- amorphous InGaZnO4 of low density (5.53 g/cm³), O atom (bonded to 1 Ga and 3 Zn; 3.64 Å from the defect) at an O vacancy holding one H (charge +1; as H on metal; the missing O was bonded to 1 Ga and 2 Zn; nearest metals Zn at 2.1 Å, Ga at 2.2 Å, Zn at 2.5 Å, Zn at 3.3 Å and Ga at 3.8 Å): r2SCAN (remark: such values missed their lab check; a learned potential made the glass; includes a lasting rearrangement of the glass) quadrupole coupling C_Q of ¹⁷O 2.06 MHz, field-gradient asymmetry η 0.58